Task: estimate the HSE06 result for Al-site Si in YAG (Al₅O₁₂Y₃) (Wyckoff position 24d, 4 O neighbors, mean distance 1.77 Å, chemical potentials referenced to the elemental phases (Δμ_i = 0)) (remark: not checked against measurements).
Answer: formation energy with Fermi level in mid gap -0.11 eV, most stable charge with Fermi level in mid gap 1 e, formation energy with Fermi level at valence band top (charge +1) -3.26 eV and formation energy with Fermi level at valence band top (charge 0) 2.76 eV

Task: estimate the rev-vdW-DF2 with HSE06 band edges result for Ba-site Fe in rhombohedral BaO₃Ti (each chemical potential set to the energy per atom of the pure element) (remark: not checked against measurements).
Answer: formation energy with Fermi level in mid gap 5.56 eV and most stable charge with Fermi level in mid gap 1 e

Task: estimate the r2SCAN with HSE06 band edges result for an interstitial Mo atom in HfO₄Si [I4₁/amd] (each chemical potential set to the energy per atom of the pure element) (remark: a lower state may be missing; not checked against measurements).
Answer: formation energy with Fermi level in mid gap 5.99 eV and most stable charge with Fermi level in mid gap 2 e

Task: estimate the HSE06 result for an interstitial Si atom in O₂Zr [Pca2₁] (each chemical potential set to the energy per atom of the pure element) (remark: a lower state may be missing; not checked against measurements).
Answer: formation energy with Fermi level in mid gap 0.12 eV, most stable charge with Fermi level in mid gap 4 e, formation energy with Fermi level at valence band top (charge +4) -10.93 eV, formation energy with Fermi level at valence band top (charge +2) -2.79 eV, formation energy with Fermi level at valence band top (charge +1) 1.50 eV and formation energy with Fermi level at valence band top (charge 0) 5.85 eV

Q: What does r2SCAN with HSE06 band edges give for S-site Ge in cubic CdS [F4̄3m] (at the chemical-potential limit giving the lowest formation energy, Δμ(Ge) = 0 eV, Δμ(S) = -1.61 eV (elemental references)) (remark: not checked against measurements)?
A: The formation energy with Fermi level in mid gap is 2.43 eV.

Task: estimate the rev-vdW-DF2 with HSE06 band edges result for an interstitial Mg atom in zinc-blende AsGa (each chemical potential set to the energy per atom of the pure element) (remark: a lower state may be missing; not checked against measurements).
Answer: formation energy with Fermi level in mid gap 1.31 eV and most stable charge with Fermi level in mid gap 2 e

Task: estimate the r2SCAN+rVV10 with HSE06 band edges result for an interstitial Cl atom in h-BN (each chemical potential set to the energy per atom of the pure element) (remark: a lower state may be missing; not converged with the cell's size; not checked against measurements).
Answer: formation energy with Fermi level in mid gap 2.31 eV and most stable charge with Fermi level in mid gap -1 e

Task: estimate the r2SCAN+rVV10 with HSE06 band edges result for Se-site Te in 2H-Se₂W (each chemical potential set to the energy per atom of the pure element) (remark: not checked against measurements).
Answer: formation energy with Fermi level in mid gap 0.92 eV and most stable charge with Fermi level in mid gap 0.00 e

Q: What does rev-vdW-DF2 with HSE06 band edges give for an interstitial H atom in O₆Pb₂TiZr [R3m] (each chemical potential set to the energy per atom of the pure element) (remark: a lower state may be missing; not checked against measurements)?
A: The formation energy with Fermi level in mid gap is 0.09 eV and the most stable charge with Fermi level in mid gap is 1 e.

Q: What does rev-vdW-DF2 with HSE06 band edges give for Al on Si's site in zinc-blende GeSi [F-43m] (with the pure elements as reservoirs) (remark: not checked against measurements)?
A: The formation energy with Fermi level in mid gap is 0.14 eV and the most stable charge with Fermi level in mid gap is -1 e.

Q: What does r2SCAN with HSE06 band edges give for interstitial Cl in Dy2O3 [Ia-3] (with the pure elements as reservoirs) (remark: a lower state may be missing; the guest may have taken a host atom's site; the guest's 4f shell is frozen; not checked against measurements)?
A: The formation energy with Fermi level in mid gap is 1.72 eV and the most stable charge with Fermi level in mid gap is -1 e.

Q: What does r2SCAN+rVV10 with HSE06 band edges give for an interstitial O atom in monoclinic As₂Se₃ [P2₁/c] (each chemical potential set to the energy per atom of the pure element) (remark: a lower state may be missing; not checked against measurements)?
A: The formation energy with Fermi level in mid gap is -0.68 eV and the most stable charge with Fermi level in mid gap is 0.00 e.